Computed values

According to PBE0-D3(BJ)//ωB97X-D3(BJ), the reaction of Ta(CH3)3Cl2 with Si2H6 to form Ta(SiH3)(CH3)3Cl and SiH3Cl in the gas phase (remark: not checked against measurements) has a Δ‡H at 298 K (singlet PES, referenced to separated reactants) of 161.5 kJ/mol.

According to ωB97M-V//PBE0-D3(BJ), the gas-phase reaction W(NEt2)6 + H2O → W(NEt2)5(OH) + HNEt2 (remark: not checked against measurements; the barrier from the reactants' complex may be much higher) has an enthalpy of activation, ΔH‡, at T = 298 K for a single step, with separated reactants as the zero of enthalpy of 224.1 kJ/mol, a one-step free-energy barrier at T = 298 K and p = 1 bar, measured from the isolated reactants of 277 kJ/mol, a one-step free-energy barrier at T = 500 K and p = 1 bar, measured from the isolated reactants of 310 kJ/mol and a one-step free-energy barrier at T = 700 K and p = 1 bar, measured from the isolated reactants of 343 kJ/mol.